PuAl₃ in No. 221, (001) plane strained biaxially by +4.5% | HSE06 | density of electronic states g(E) within roughly 0.4 eV on either side of the Fermi level 0.328 states/eV per atom
BaBiPS₄ in No. 12, lattice fixed to that of BaBiBS₄ | TM | density of electronic states g(E) within roughly 0.4 eV on either side of the Fermi level 0.201 states/eV per atom
Mg4NiPtS8 in C2/m, -0.8% uniaxial strain along [100] | r2SCAN (remark: doubtful: the average over energy may be far from the value at the Fermi level itself, and can even change the other way) | density of electronic states g(E) within roughly 0.4 eV on either side of the Fermi level 0.336 states/eV per atom
Co9ZnGa2 in P4/mmm, -4.5% biaxial strain in the (001) plane | TM (remark: doubtful: the cells may be in different spin or electronic states, so their differences needn't come from the stated change) | density of electronic states g(E) within roughly 0.4 eV on either side of the Fermi level 1.228 states/eV per atom | spin polarisation of the electronic states near the Fermi level -77.12 %